Compound & Case & Functional & Remark & Activation barrier (from the adsorbed state) [eV] & Transition-state energy (relative to the separated reactants) [eV] & Reverse barrier (from the adsorbed products) [eV] \\
\hline
amorphous Si3N4 with 4.3 NH2 and 4.3 NH per nm² & etch step (*N)SiF3 + HF(g) → *NH + SiF4(g) (HF breaking the last Si-N back bond; once the site has reacted with 2 HF; the site also has a dative bond to *NH2), at the Si that starts bonded to F at 1.61, F at 1.61, F at 1.63, N at 1.73 and N at 2.15 Å, whose 1.73 Å bond breaks, 1.16 nm² cell & RPBE//r2SCAN+rVV10 & r2SCAN+rVV10 missed its lab check on barriers; a barrierless path may exist; its edge-sharing tetrahedra may be unusually reactive; one patch of a glass that a learned potential made; one site of one small amorphous model; the saddle covers only part of the step; the surface is metastable, as it has a lower form & 1.53 & 1.01 & 1.98 \\